With r2SCAN+rVV10, we obtain for the reaction Cl* + SiMe3(NMe2) → NMe2* + SiMe3Cl (SiMe3(NMe2) = (dimethylamino)trimethylsilane) on chlorinated m-HfO2(-111) (2.3 terminal Cl/nm², 6.9 bridging Cl/nm²) (A = 1.31 nm² per cell) (remark: includes the strain of a crowded layer) a Bader charge of the reacting Hf atom at the transition state of 2.64 e, a Bader charge of the reacting Cl atom at the transition state of -0.74 e, a Bader charge of the reacting Si atom at the transition state of 2.84 e and a Bader charge of the reacting N atom at the transition state of -1.24 e.
With r2SCAN+rVV10, we obtain for the reaction HfI4 → HfI3* + I* at a full inhibitor layer of pyridine (bound by pyridine → C5H4N* + ½ H2; 4.7 per nm²), less one molecule per cell, on bare (110) face of tungsten (A = 1.48 nm² per cell) (remark: the inhibitors move aside, over an unknown barrier) a Bader charge of the reacting Hf atom at the transition state of 2.22 e and a Bader charge of the reacting I atom at the transition state of -0.39 e.
Calculations on the reaction O-H* + HfCl4 → O-HfCl3* + HCl at a full inhibitor layer of tris(dimethylamino)(methyl)silane (bound by SiMe(NMe2)3 + H* → SiC5H15N2* + C2H7N; 1.4 per nm²) on a-SiO2 with a surface OH coverage of 4.1 per nm² (A = 1.45 nm² per cell) with r2SCAN+rVV10 (remark: one patch of a glass that a learned potential made; the slab has a lower form) yield a Bader charge of the reacting Hf atom at the transition state of 2.50 e and a Bader charge of the reacting Cl atom at the transition state of -0.34 e.
With r2SCAN+rVV10, we obtain for the reaction Hf(NMe2)4 → Hf(NMe2)3* + NMe2* (Hf(NMe2)4 = tetrakis(dimethylamido)hafnium) at a full inhibitor layer of C6H6 (bound by C6H6 → C6H6*; 2.5 per nm²), less one molecule per cell, on bare (0001) face of ruthenium (A = 1.57 nm² per cell) (remark: the inhibitors move aside, over an unknown barrier) a Bader charge of the reacting Hf atom at the transition state of 2.28 e and a Bader charge of the reacting N atom at the transition state of -1.14 e.